Simulation summary

According to GGA-PBEsol, the band of the scissor of CH2 bonded to C and Si (one mode per cell) at the reacting site after the step O-H* + Si(nPr)Cl3 → O-Si(nPr)Cl2* + HCl on amorphous SiO2 with 4.1 OH per nm² (1.5 nm² cell) (remark: not checked against measurements; one small patch, and a learned potential made the glass; the product may have lower forms) has a per-cell infrared absorption intensity for light polarized normal to the surface of 0.1 km/mol.
According to GGA-PBEsol, the band of the antisymmetric Si-H stretch of SiH3 bonded to Ge (2 modes per cell) at the reacting site after the step Si2H6(g) → SiH3* + SiH3* (at the two atoms of one dimer (bare Si and bare Ge)) on otherwise H-passivated Si(001)-(2×1) surface (cell area 2.4 nm²) (remark: not checked against measurements; the product may have lower forms) has a per-cell infrared absorption intensity for light polarized normal to the surface of 8.9 km/mol.